Relaxed structures from a DFT study of interstitial Ru in InAl3As4 (P-43m)

They can include metastable forms and reference structures, such as a clean host or a free molecule. Learned potentials proposed many of the starting structures, and made any amorphous part.

A periodic cell (Al18As24In6Ru, charge -2), relaxed in r2SCAN:
49
Lattice="-5.7807 -5.7807 5.7807 -5.7807 5.7807 5.7807 -5.7807 0 -11.5614" pbc="T T T"
As -7.304 -1.513 -10.016
As -10.02 -1.521 -7.25
As -7.294 1.504 -7.264
Al -8.483 -2.867 -5.773
In -5.8 -0.072 -5.772
In -11.532 -0.01 -5.751
Al -8.695 2.881 -5.75
In -11.554 5.765 -5.73
As -10.03 -4.215 -4.325
As -10.137 1.57 -4.224
As -7.409 -1.39 -4.15
Al -11.549 -2.905 -2.877
Al -2.912 0.005 -2.883
Al -5.838 2.876 -2.887
Al -8.75 0.116 -2.819
Al -11.612 2.914 -2.707
As -13.196 1.427 -1.611
As -9.983 4.365 -1.607
As -7.251 -4.212 -1.539
As -10.084 -1.484 -1.477
As -4.3 -1.522 -1.532
As -7.353 1.569 -1.43
Al -8.684 -2.899 -0.007
In -5.821 -0.017 -0.037
In -11.58 0.061 0.009
Ru -11.595 2.849 0.033
Al -8.889 2.915 0.027
As -10.088 -4.277 1.502
As -7.257 -1.56 1.517
As -13.082 -1.478 1.501
As -4.324 1.481 1.511
As -7.356 4.273 1.487
As -9.961 1.424 1.63
Al -11.566 2.914 2.712
Al -5.741 -2.919 2.923
Al -8.659 -0.116 2.936
Al -2.913 0.006 2.906
Al -14.427 0.107 2.85
Al -5.862 2.866 2.875
As -7.279 -4.301 4.292
As -10.092 -1.563 4.312
As -7.306 1.458 4.304
As -4.34 4.216 4.282
Al -8.69 -2.942 5.793
In -11.623 -0.006 5.759
Al -8.691 2.888 5.789
As -7.287 -1.556 7.267
As -10.073 1.457 7.275
Al -8.721 -0.115 8.647

A periodic cell (Al18As24In6Ru, charge -2, atomic moments summing to 1.2 μB), relaxed in r2SCAN with forces of up to 0.11 eV/Å left:
49
Lattice="-5.7807 -5.7807 5.7807 -5.7807 5.7807 5.7807 -5.7807 0 -11.5614" pbc="T T T"
Al -7.905 -0.793 -7.851
As -7.356 1.628 -7.339
Ru -6.504 -2.16 -6.399
Al -8.783 -2.918 -5.885
In -5.729 0.312 -5.803
Al -8.704 2.954 -5.784
As -10.084 -4.254 -4.262
As -10.068 1.542 -4.265
As -7.254 -1.424 -4.177
Al -5.791 -2.865 -2.874
Al -11.608 -2.822 -2.925
Al -2.893 -0.002 -2.871
Al -8.678 0.052 -2.888
Al -11.665 2.901 -2.93
As -7.303 -4.266 -1.507
As -10.051 -1.494 -1.542
As -4.301 -1.485 -1.506
As -13.117 1.336 -1.53
As -7.267 1.508 -1.475
As -9.975 4.309 -1.46
Al -8.653 -2.838 -0.027
In -11.573 -0.06 -0.008
Al -8.643 2.904 0.019
In -5.681 0.111 0.066
As -7.291 -1.445 1.449
As -13.092 -1.489 1.531
As -10.086 1.516 1.491
As -7.287 4.292 1.522
As -9.991 -4.176 1.568
As -4.157 1.473 1.631
Al -5.868 -2.88 2.843
Al -5.752 2.865 2.829
Al -11.588 -2.852 2.927
Al -14.488 0.026 2.892
Al -8.684 0.016 2.872
As -7.307 1.528 4.238
As -7.332 -4.249 4.271
As -10.071 -1.471 4.279
As -4.425 -1.533 4.259
As -4.333 4.304 4.275
Al -8.703 2.893 5.732
In -5.813 -5.742 5.775
Al -8.758 -2.906 5.81
In -11.595 0.013 5.774
In -5.8 0.054 5.768
As -7.317 -1.464 7.228
As -7.317 4.261 7.189
As -10.096 1.533 7.262
Al -8.741 -0.025 8.62

A periodic cell (Al36As48In12Ru, charge -2), relaxed in r2SCAN with forces of up to 0.11 eV/Å left:
97
Lattice="5.7807 11.5614 5.7807 5.7807 5.7807 -11.5614 -5.7807 11.5614 -5.7807" pbc="T T T"
As 1.503 18.839 -15.815
Al 0.029 14.481 -14.449
As 4.266 24.657 -13.071
As 1.545 15.819 -13.05
In 5.775 5.798 -11.556
In 0.001 11.579 -11.56
In 0.031 17.345 -11.571
Al 2.913 20.243 -11.602
Al 2.992 14.487 -11.499
In 5.69 17.246 -11.478
As 4.282 10.055 -10.07
As 1.531 13.069 -10.068
As -1.474 15.818 -10.084
As 1.492 18.926 -10.145
As 4.328 21.61 -10.105
As 4.125 15.925 -9.911
Al 5.713 14.489 -8.769
Al 2.886 5.788 -8.668
Al 5.778 8.677 -8.663
Al 2.89 11.555 -8.674
Al 0.039 14.461 -8.674
Al 5.832 20.237 -8.697
Al 2.963 23.132 -8.742
Al -2.89 11.585 -8.649
Al 8.635 11.588 -8.645
Al 2.043 18.247 -7.825
As 4.271 7.291 -7.285
As 1.505 10.045 -7.285
As 7.261 10.08 -7.275
As -1.5 13.096 -7.284
As 4.279 13.073 -7.319
As 1.502 15.84 -7.284
As 7.273 15.817 -7.332
As 4.358 18.943 -7.27
As 7.3 21.638 -7.288
As 1.563 21.795 -7.341
As 4.297 24.649 -7.316
Ru 0.637 19.65 -6.421
In -0.006 5.8 -5.779
Al -2.879 8.678 -5.791
Al 2.891 8.67 -5.76
In 0.009 11.573 -5.79
In 5.755 11.587 -5.769
Al -2.91 14.439 -5.767
Al 2.893 14.461 -5.82
Al 8.659 14.479 -5.797
In 5.792 17.35 -5.826
Al 8.668 20.231 -5.786
Al 2.938 20.282 -5.779
Al 2.902 26.01 -5.796
In -0.087 17.213 -5.711
As 1.523 7.26 -4.259
As -1.485 10.054 -4.287
As 4.236 10.098 -4.269
As 1.508 13.094 -4.289
As 7.309 13.083 -4.29
As 4.306 15.823 -4.317
As 10.056 15.85 -4.277
As 7.282 18.851 -4.278
As -1.582 15.797 -4.192
As 1.585 18.857 -4.163
As 4.277 21.668 -4.246
Al 2.905 5.708 -2.891
Al -2.876 5.786 -2.896
Al 0.028 8.671 -2.889
Al 5.789 8.718 -2.947
Al -2.876 11.548 -2.88
Al 2.862 11.581 -2.884
Al 0.001 14.43 -2.872
Al 5.793 14.449 -2.904
Al 2.902 17.282 -2.914
Al 0.029 20.219 -2.89
Al 5.766 20.239 -2.894
As 4.163 7.303 -1.606
As 1.482 4.252 -1.493
As -1.5 7.297 -1.527
As 1.483 10.087 -1.494
As -1.486 13.04 -1.501
As 4.258 13.099 -1.521
As 1.515 15.817 -1.502
As 7.28 15.841 -1.504
As 4.259 18.836 -1.524
As 1.501 21.638 -1.492
In 0.007 5.804 -0.004
Al 2.881 8.653 -0.045
In 5.799 11.614 -0.026
Al 2.877 14.435 0.01
In 0.022 17.366 -0.035
As 1.513 7.304 1.506
As 4.314 10.035 1.457
As 1.511 13.026 1.481
As 7.294 13.094 1.519
As 4.275 15.832 1.498
As 1.518 18.863 1.498
Al 2.897 11.528 2.863
Al 5.768 14.447 2.897
As 4.258 13.055 4.26

A periodic cell (Al36As48In12Ru, charge -2), relaxed in r2SCAN with forces of up to 0.15 eV/Å left:
97
Lattice="5.7807 11.5614 5.7807 5.7807 5.7807 -11.5614 -5.7807 11.5614 -5.7807" pbc="T T T"
As 4.217 12.911 -13.111
As 1.428 15.757 -13.023
Al 2.911 8.675 -11.552
In 0.001 17.348 -11.574
Al 2.892 20.235 -11.588
In 0.025 11.576 -11.534
Al -2.874 14.445 -11.55
Al 2.85 14.403 -11.546
As 1.496 18.875 -10.07
As 4.28 21.606 -10.059
As 4.284 10.034 -10.023
As 1.531 13.024 -9.989
As -1.467 15.812 -10.049
As 4.218 15.842 -9.944
Al 2.924 5.783 -8.66
Al 5.86 8.619 -8.742
Al 0.014 8.666 -8.656
Al 5.767 14.473 -8.656
Al 2.888 17.392 -8.681
Al 2.899 23.102 -8.657
Al 5.759 26.004 -8.681
Al 2.905 11.518 -8.629
Al -2.879 11.563 -8.642
Al 0.024 14.434 -8.641
Al 5.783 20.24 -8.64
As 4.301 7.313 -7.303
As 7.28 10.068 -7.299
As -1.524 13.093 -7.262
As 4.284 13.058 -7.269
As 7.301 15.835 -7.266
As 1.521 15.862 -7.278
As 4.264 18.875 -7.265
As 1.503 21.611 -7.268
As 7.282 21.615 -7.269
As 4.273 24.611 -7.279
As 1.514 10.031 -7.247
In 0.029 5.796 -5.762
Al 2.921 8.653 -5.754
In -0.012 11.567 -5.782
In 5.804 11.565 -5.771
Al 2.896 14.458 -5.788
Al 8.699 14.468 -5.763
In 0.012 17.346 -5.763
In 5.793 17.362 -5.779
In -5.67 11.675 -5.672
Al -2.962 14.401 -5.702
Al 2.899 20.247 -5.743
As -1.465 9.977 -4.358
As 1.569 7.243 -4.25
As 4.287 10.083 -4.264
As 1.494 13.094 -4.289
As 7.319 13.07 -4.263
As -1.514 15.849 -4.286
As 4.298 15.833 -4.282
As 10.085 15.868 -4.292
As 7.304 18.852 -4.263
As 4.288 21.629 -4.253
As 1.519 18.852 -4.247
As -4.089 12.973 -4.091
Al 0.008 2.893 -2.872
Al 2.931 5.737 -2.877
Al 0.008 8.621 -2.935
Al 5.775 8.676 -2.888
Al 2.884 11.612 -2.897
Al -0.025 14.454 -2.892
Al 5.821 14.467 -2.884
Al 2.906 17.322 -2.886
Al 0.018 20.25 -2.866
Al -2.044 10.673 -2.048
As 1.625 10.059 -1.568
As 1.538 4.252 -1.5
As 4.294 7.277 -1.5
As -1.521 13.093 -1.523
As 4.298 13.096 -1.522
As 1.505 15.825 -1.505
As 7.313 15.848 -1.496
As 4.283 18.831 -1.513
As -1.521 18.86 -1.524
As 1.49 21.649 -1.48
Ru -0.629 9.284 -0.639
In -0.019 5.73 -0.02
Al 2.908 8.691 -0.015
In 5.783 11.579 0.004
Al 2.923 14.46 -0.001
In -0.018 17.338 -0.021
Al 2.879 20.222 -0.026
In 0.076 11.725 0.062
As 1.473 7.309 1.473
As 4.298 10.054 1.515
As 7.297 13.069 1.519
As 4.295 15.835 1.497
As 1.48 18.848 1.478
As 1.593 13.114 1.591
Al 2.842 17.317 2.838
Al 2.873 5.79 2.869
Al 2.938 11.546 2.936
As 4.308 13.061 4.307

A periodic cell (Al36As48In12Ru, charge +2), relaxed in r2SCAN:
97
Lattice="5.7807 11.5614 5.7807 5.7807 5.7807 -11.5614 -5.7807 11.5614 -5.7807" pbc="T T T"
Al 2.815 17.274 -14.37
As 1.462 15.797 -13.014
In 5.763 11.597 -11.564
Al 2.859 20.27 -11.573
Al 2.89 14.437 -11.535
In -0.012 17.348 -11.528
In 5.776 23.159 -11.541
As 4.295 10.041 -10.074
As 4.279 15.846 -10.064
As 7.282 18.848 -10.055
As 1.518 18.861 -10.062
As 4.284 21.608 -10.071
As 7.295 13.048 -10.043
As 1.493 13.053 -10.041
As -1.51 15.811 -10.043
Al 2.928 11.567 -8.701
Al 5.789 14.457 -8.668
Al 2.912 17.365 -8.681
Al 0.003 20.232 -8.659
Al 5.782 20.232 -8.668
Al 2.889 23.104 -8.675
Al 5.77 25.995 -8.676
Al 5.795 8.7 -8.64
Al 8.633 11.53 -8.633
Al 0.012 14.456 -8.644
As 1.594 9.966 -7.369
As 4.291 7.266 -7.305
As 4.255 13.085 -7.287
As 1.524 15.846 -7.313
As 7.288 15.833 -7.284
As 4.273 18.862 -7.282
As 1.504 21.614 -7.283
As 7.288 21.616 -7.284
As 4.266 24.62 -7.299
As 7.243 10.083 -7.248
As -1.518 13.066 -7.203
In 0.136 11.436 -5.915
In 0.003 5.783 -5.784
Al 2.935 8.636 -5.766
Al -2.9 8.695 -5.796
Al -2.972 14.532 -5.841
Al 2.86 14.467 -5.794
Al 8.677 14.45 -5.787
In 0.032 17.329 -5.812
In 5.767 17.328 -5.792
Al 2.879 20.229 -5.774
Al 8.665 20.221 -5.781
In 5.772 23.122 -5.79
Al 2.89 25.999 -5.786
In 5.759 11.612 -5.747
As 1.502 7.299 -4.276
As -1.506 10.146 -4.274
As 4.275 10.061 -4.271
As -4.228 13.072 -4.257
Ru -1.499 13.059 -4.287
As 1.425 13.068 -4.262
As 7.306 13.078 -4.262
As -1.511 15.793 -4.265
As 4.262 15.817 -4.276
As 10.075 15.841 -4.28
As 1.498 18.831 -4.266
As 7.287 18.824 -4.285
As 4.273 21.623 -4.27
Al 2.894 5.784 -2.904
Al 0.018 8.696 -2.878
Al 2.87 11.533 -2.871
Al 5.784 14.448 -2.89
Al 2.907 17.347 -2.891
Al 8.669 17.324 -2.897
Al -0.019 20.212 -2.904
Al 5.767 20.196 -2.928
Al 2.871 23.095 -2.871
Al 0.068 14.531 -2.809
As -1.518 13.081 -1.553
As 1.454 4.313 -1.545
As -1.52 7.312 -1.527
As 4.268 7.27 -1.5
As 1.523 10.029 -1.485
As 4.261 13.067 -1.525
As 7.285 15.833 -1.501
As 1.545 15.879 -1.452
As -1.518 18.834 -1.523
As 4.274 18.864 -1.499
As 1.49 21.595 -1.52
Al 2.907 8.649 0.025
In 0.029 11.539 -0.008
In 5.78 11.563 -0.006
Al 2.909 14.436 0.017
In 0.005 23.105 -0.032
As 4.282 10.055 1.5
As 7.301 13.062 1.517
As 4.281 15.841 1.499
As 1.534 18.87 1.516
Al 2.891 11.545 2.887
Al 5.765 14.437 2.869
Al 2.894 17.331 2.89
As 4.272 13.07 4.272

A periodic cell (Al36As48In12Ru, atomic moments summing to 1.7 μB), relaxed in r2SCAN:
97
Lattice="5.7807 11.5614 5.7807 5.7807 5.7807 -11.5614 -5.7807 11.5614 -5.7807" pbc="T T T"
As 1.483 18.864 -15.816
Al 2.867 17.313 -14.425
As 4.263 24.64 -13.069
As 1.493 15.821 -13.05
As 4.251 18.873 -13.044
Al 2.894 8.668 -11.563
In 0.001 11.57 -11.564
In 5.78 11.574 -11.559
Al 2.896 14.448 -11.556
Al -2.89 14.45 -11.556
In 0.001 17.348 -11.557
In 5.772 23.133 -11.558
Al 2.871 20.248 -11.55
As 4.285 10.053 -10.064
As 1.51 13.069 -10.052
As -1.496 15.829 -10.054
As 4.28 15.841 -10.061
As 4.277 21.62 -10.054
As 7.287 13.071 -10.048
As 1.505 18.851 -10.045
Al 5.779 8.683 -8.653
Al -2.886 11.546 -8.662
Al 2.907 11.563 -8.689
Al 8.657 11.564 -8.654
Al 0.008 14.448 -8.662
Al 5.779 14.454 -8.673
Al 2.893 17.338 -8.675
Al 8.671 17.334 -8.67
Al 5.783 20.232 -8.672
Al 2.888 23.114 -8.667
Al 5.779 26.008 -8.672
As 4.269 7.286 -7.291
As 1.549 10.013 -7.326
As 7.276 10.066 -7.275
As -1.51 13.071 -7.294
As 4.271 13.072 -7.296
As 1.509 15.84 -7.288
As 7.283 15.833 -7.285
As 4.268 18.853 -7.294
As 1.5 21.616 -7.281
As 7.285 21.617 -7.283
As 4.264 24.633 -7.293
In 0.075 11.487 -5.855
In 0.001 5.788 -5.782
Al 2.906 8.655 -5.767
In -5.77 11.561 -5.786
In 5.777 11.572 -5.778
Al 2.883 14.446 -5.787
Al -2.922 14.485 -5.804
Al 8.669 14.454 -5.774
In 0.004 17.34 -5.788
In 5.777 17.342 -5.787
Al 2.89 20.231 -5.78
As 1.513 7.285 -4.268
As -1.501 10.044 -4.28
As 4.282 10.057 -4.278
Ru -1.513 13.082 -4.276
As 1.513 13.069 -4.271
As 7.291 13.068 -4.267
As 4.275 15.828 -4.285
As 10.062 15.838 -4.278
As -1.519 15.869 -4.263
As 1.51 18.846 -4.274
As 7.294 18.838 -4.279
As 4.281 21.618 -4.283
Al 2.899 5.774 -2.895
Al 0.009 8.673 -2.889
Al 5.779 8.67 -2.886
Al 2.883 11.547 -2.893
Al 5.78 14.45 -2.89
Al 0.023 14.483 -2.861
Al 2.898 17.336 -2.897
Al 8.673 17.33 -2.889
Al -0.002 20.227 -2.894
Al 5.778 20.216 -2.91
As 1.488 4.292 -1.521
As -1.51 7.294 -1.515
As 4.269 7.288 -1.51
As 1.51 10.048 -1.498
As 4.262 13.069 -1.518
As 7.283 15.834 -1.501
As 1.52 15.852 -1.488
As 4.271 18.851 -1.518
As 1.501 21.607 -1.509
Al 2.894 8.665 0.006
In 0.002 11.562 -0.012
In 5.779 11.57 -0.002
Al 2.894 14.447 0.006
Al 2.892 20.232 -0.005
As 4.279 10.058 1.501
As 1.508 13.063 1.509
As 7.297 13.062 1.514
As 4.281 15.836 1.502
As 1.512 18.85 1.51
Al 5.78 14.446 2.885
Al 2.892 17.335 2.891
As 4.271 13.067 4.268

A periodic cell (Al36As48In12Ru, charge -1, atomic moments summing to 0.9 μB), relaxed in r2SCAN:
97
Lattice="5.7807 11.5614 5.7807 5.7807 5.7807 -11.5614 -5.7807 11.5614 -5.7807" pbc="T T T"
Al 0.022 14.486 -14.441
As 1.572 15.897 -13.13
As 4.258 24.683 -13.055
As 4.253 13.034 -13.022
Al 2.893 8.664 -11.553
In 0.012 11.591 -11.558
Al 2.881 14.487 -11.573
In 0.035 17.337 -11.59
Al 2.872 20.24 -11.576
In 5.725 23.13 -11.554
In 5.767 11.565 -11.504
Al -2.882 14.45 -11.548
As -1.462 15.815 -10.06
As 4.27 15.875 -10.071
As 1.497 18.866 -10.053
As 4.254 21.608 -10.05
As 4.269 10.034 -10.028
As 1.519 13.092 -10.05
As 7.268 13.117 -10.038
As 7.242 24.59 -10.037
Al 2.899 5.787 -8.655
Al 0.014 8.702 -8.665
Al 2.882 11.566 -8.666
Al 8.652 11.621 -8.651
Al 5.76 14.498 -8.669
Al 2.875 17.349 -8.675
Al 5.78 20.234 -8.673
Al 2.895 23.136 -8.667
Al 8.665 23.112 -8.662
Al 5.8 8.67 -8.648
Al -2.867 11.563 -8.627
Al 0 14.426 -8.63
As 4.27 7.303 -7.273
As 1.475 10.11 -7.252
As 7.279 10.092 -7.28
As 4.256 13.096 -7.302
As 1.494 15.854 -7.278
As 7.28 15.868 -7.276
As 4.257 18.865 -7.294
As 1.499 21.647 -7.279
As 7.281 21.612 -7.275
As 4.282 24.651 -7.293
As -1.539 13.1 -7.232
In 0.003 5.792 -5.784
Al 2.889 8.701 -5.784
In -5.728 11.593 -5.762
In 5.77 11.598 -5.788
Al 2.844 14.431 -5.778
Al 8.672 14.495 -5.758
Al -2.944 14.587 -5.803
In 0.008 17.405 -5.79
In 5.764 17.365 -5.774
Al 2.902 20.267 -5.779
In -0.127 11.461 -5.656
As 1.566 7.251 -4.293
As -1.484 9.712 -4.295
As 4.274 10.089 -4.283
As -4.251 13.121 -4.258
As 7.291 13.085 -4.27
As 4.268 15.814 -4.302
As 10.072 15.87 -4.268
As -1.52 15.993 -4.266
As 1.529 18.889 -4.275
As 7.287 18.852 -4.258
As 4.29 21.645 -4.277
As 1.448 13.098 -4.243
Ru -1.558 13.339 -4.227
Al -2.701 11.488 -3.074
Al 0 2.899 -2.89
Al 2.945 5.775 -2.911
Al 0.044 8.525 -2.856
Al 5.78 8.704 -2.902
Al 2.846 11.567 -2.909
Al 5.775 14.455 -2.888
Al 2.904 17.335 -2.933
Al 0.011 20.254 -2.881
Al 0.022 14.589 -2.842
As 4.293 18.814 -1.57
As 1.473 4.347 -1.539
As 4.273 7.332 -1.527
As 1.482 10.041 -1.522
As -1.523 13.131 -1.53
As 4.25 13.074 -1.521
As 7.286 15.834 -1.497
As 1.534 15.905 -1.471
As 1.526 21.602 -1.479
In -0.02 11.595 -0.054
Al 2.88 8.69 -0.004
In 5.774 11.595 0.005
Al 2.891 14.462 0.006
Al 2.862 20.087 -0.04
As 4.279 10.066 1.502
As 1.502 13.071 1.5
As 7.302 13.068 1.53
As 4.28 15.845 1.503
Al 2.893 11.574 2.89
As 4.282 13.073 4.277

A periodic cell (Al36As48In12Ru, charge +1, atomic moments summing to 0.9 μB), relaxed in r2SCAN:
97
Lattice="5.7807 11.5614 5.7807 5.7807 5.7807 -11.5614 -5.7807 11.5614 -5.7807" pbc="T T T"
As 1.419 18.859 -15.825
Al 2.771 17.327 -14.407
Al 2.861 23.079 -14.428
As 4.256 13.102 -13.082
As 4.255 24.611 -13.084
As 1.453 15.811 -13.033
In 5.761 11.599 -11.563
Al 2.867 20.26 -11.587
Al -2.886 14.442 -11.549
Al 2.875 14.451 -11.542
In -0.017 17.35 -11.53
As 4.264 10.068 -10.076
As 4.286 15.844 -10.075
As 1.533 18.847 -10.062
As 7.271 18.848 -10.067
As 4.278 21.616 -10.079
As 1.479 13.072 -10.036
As -1.508 15.823 -10.03
Al 2.903 11.576 -8.693
Al 5.799 14.452 -8.688
Al 2.918 17.35 -8.677
Al 0.022 20.213 -8.662
Al 5.776 20.237 -8.678
Al 2.888 23.104 -8.675
Al 5.761 25.996 -8.678
Al 5.732 8.692 -8.646
Al -2.896 11.543 -8.622
Al -0.001 14.457 -8.618
As 4.255 7.27 -7.281
As 1.57 9.992 -7.338
As 7.24 10.061 -7.273
As 4.281 13.08 -7.309
As 1.541 15.833 -7.294
As 7.286 15.833 -7.293
As 4.276 18.863 -7.283
As 10.022 18.857 -7.307
As 1.509 21.61 -7.279
As 7.273 21.629 -7.288
As 4.258 24.622 -7.294
As -1.519 13.071 -7.186
In -0.007 5.791 -5.778
Al 2.908 8.641 -5.751
Al -2.898 8.715 -5.783
In 0.178 11.505 -5.842
In 5.765 11.588 -5.764
Al 8.661 14.439 -5.788
Al -3.012 14.495 -5.795
Al 2.937 14.47 -5.789
In 0.028 17.309 -5.798
In 5.79 17.348 -5.792
In 11.51 17.332 -5.805
Al 2.884 20.228 -5.767
Al 8.655 20.237 -5.788
In 5.766 23.129 -5.779
As 1.483 7.303 -4.257
As 4.299 10.037 -4.27
As -1.516 10.164 -4.27
Ru -1.534 13.059 -4.295
As 1.596 13.065 -4.263
As 7.292 13.066 -4.266
As -1.513 15.786 -4.27
As 4.3 15.848 -4.268
As 10.041 15.824 -4.279
As 1.496 18.834 -4.264
As 7.294 18.843 -4.275
As 4.269 21.624 -4.26
Al -2.892 5.781 -2.89
Al 2.88 5.782 -2.892
Al -0.001 8.72 -2.879
Al 2.944 11.534 -2.866
Al 0.093 14.456 -2.882
Al 5.795 14.454 -2.88
Al 2.904 17.346 -2.888
Al 8.66 17.323 -2.887
Al -0.017 20.217 -2.895
Al 5.768 20.21 -2.91
As -1.526 13.083 -1.559
As 1.452 4.303 -1.53
As 4.281 7.262 -1.503
As 1.536 10.047 -1.5
As 4.295 13.071 -1.496
As 7.285 15.836 -1.481
As 1.53 15.851 -1.486
As 4.264 18.872 -1.496
As 1.474 21.611 -1.503
Al 2.914 8.655 0.007
In 0.014 11.553 -0.037
In 5.804 11.563 0.014
Al 2.901 14.442 0.009
In 0.004 17.363 -0.001
As 1.529 7.272 1.505
As 4.284 10.057 1.499
As 7.311 13.064 1.537
As 4.271 15.842 1.501
As 1.524 18.868 1.507
Al 2.878 11.549 2.873
Al 5.76 14.44 2.876

A periodic cell (Al36As48In12Ru, charge -2), relaxed in r2SCAN:
97
Lattice="5.7807 11.5614 5.7807 5.7807 5.7807 -11.5614 -5.7807 11.5614 -5.7807" pbc="T T T"
As 1.506 18.863 -15.828
Al 0.022 14.502 -14.454
Al 2.886 11.578 -14.447
As 4.269 18.874 -13.052
As 1.511 15.88 -13.046
Al 2.884 8.721 -11.531
In -0.039 11.585 -11.537
Al 2.9 14.477 -11.549
In 0.01 17.4 -11.522
Al 2.875 20.252 -11.528
As -1.491 15.823 -10.082
As 4.283 15.864 -10.05
As 4.272 21.68 -10.071
As 4.289 10.104 -10.046
As 1.509 13.089 -10.047
As 1.492 18.897 -9.998
As 7.241 18.909 -10.032
Al 2.888 5.797 -8.669
Al 5.783 8.695 -8.66
Al 8.674 11.587 -8.663
Al 0.011 14.477 -8.652
Al 5.807 14.471 -8.687
Al 2.887 17.371 -8.659
Al 2.916 23.22 -8.714
Al 2.891 11.584 -8.649
Al 8.619 17.446 -8.633
Al 5.728 20.281 -8.647
Al 0.002 20.252 -8.495
As 1.585 21.739 -7.38
As 4.265 7.314 -7.281
As 1.494 10.074 -7.269
As 7.282 10.079 -7.27
As -1.521 13.098 -7.29
As 4.282 13.1 -7.288
As 1.49 15.881 -7.266
As 7.263 15.897 -7.286
As 4.207 18.915 -7.266
As 10.036 18.906 -7.258
As 7.267 21.656 -7.267
As 4.295 24.683 -7.304
In -0.002 5.816 -5.779
In -0.001 11.611 -5.775
In 5.765 11.571 -5.752
Al -2.881 14.477 -5.759
Al 2.881 14.478 -5.785
Al 8.687 14.497 -5.829
In -0.007 17.447 -5.77
In 5.733 17.405 -5.788
Ru -0.014 20.239 -5.753
Al 2.696 20.257 -5.779
Al 2.902 8.7 -5.743
As 1.517 7.287 -4.254
As -1.491 10.073 -4.279
As 1.513 13.096 -4.257
As 7.303 13.125 -4.314
As 4.304 15.825 -4.283
As -1.496 15.881 -4.28
As 10.065 15.872 -4.29
As 7.276 18.88 -4.26
As 4.222 21.619 -4.302
As 4.302 10.058 -4.226
As 1.611 18.798 -4.164
Al -0.008 20.254 -3.074
Al 2.871 5.704 -2.906
Al 0.032 8.702 -2.864
Al -2.875 11.582 -2.883
Al 2.898 11.571 -2.875
Al 5.793 14.449 -2.887
Al -0.014 14.478 -2.89
Al 2.912 17.262 -2.864
Al 5.747 20.266 -2.898
Al 2.882 23.13 -2.893
As 4.169 7.243 -1.612
As -1.493 18.913 -1.568
As 1.477 21.617 -1.551
As 1.477 4.266 -1.483
As -1.507 7.311 -1.51
As 1.558 10.056 -1.47
As 4.28 13.085 -1.492
As 1.494 15.827 -1.473
As 7.283 15.851 -1.499
As 4.257 18.853 -1.518
In 0.017 0.017 -0.033
In 0.036 5.843 0.019
Al 3.078 8.69 0.02
In 5.773 11.523 0.006
In 0.028 11.568 -0.006
Al 8.667 14.449 -0.002
Al 2.888 14.452 0.02
In -0.012 17.406 -0.042
Al 2.879 20.265 -0.024
As 1.565 7.336 1.501
As 7.275 13.074 1.5
As 4.279 15.853 1.508
As 1.515 18.88 1.502
As 4.175 10.186 1.608
Al 5.774 14.453 2.892

A periodic cell (Al18As24In6Ru, charge -2), relaxed in r2SCAN:
49
Lattice="-5.7807 -5.7807 5.7807 -5.7807 5.7807 5.7807 -5.7807 0 -11.5614" pbc="T T T"
Al -8.641 -0.009 -8.678
As -9.98 -1.54 -7.291
As -7.23 1.474 -7.28
Al -8.487 -2.897 -5.805
In -5.721 -0.099 -5.765
In -11.487 -0.029 -5.786
Al -8.629 2.874 -5.793
In -11.508 5.748 -5.763
As -9.995 -4.238 -4.342
As -13.015 -1.559 -4.308
As -10.063 1.537 -4.276
As -7.386 -1.424 -4.212
Al -11.504 -2.912 -2.887
Al -2.866 -0.01 -2.902
Al -5.799 2.856 -2.898
Al -8.69 0.086 -2.846
Al -11.559 2.892 -2.822
As -9.982 4.341 -1.668
As -7.215 -4.24 -1.556
As -13.089 1.441 -1.604
As -10.037 -1.493 -1.489
As -4.274 -1.514 -1.545
As -7.318 1.557 -1.449
Al -8.638 -2.921 -0.033
In -5.78 -0.009 -0.043
Al -8.87 2.917 0.008
In -11.463 0.077 0.054
Ru -11.426 2.803 0.175
As -10.039 -4.285 1.491
As -7.205 -1.587 1.485
As -13.021 -1.491 1.471
As -4.271 1.473 1.503
As -7.307 4.268 1.461
As -9.842 1.461 1.711
Al -11.532 2.91 2.72
Al -14.381 0.079 2.821
Al -5.698 -2.941 2.886
Al -8.61 -0.171 2.916
Al -5.815 2.862 2.852
As -4.276 4.22 4.249
As -7.232 -4.31 4.272
As -10.048 -1.592 4.302
As -7.261 1.438 4.273
In -11.568 -0.017 5.744
Al -8.66 2.875 5.74
Al -8.64 -2.954 5.783
As -10.017 1.448 7.247
As -7.276 4.256 7.273
Al -8.651 -0.089 8.631
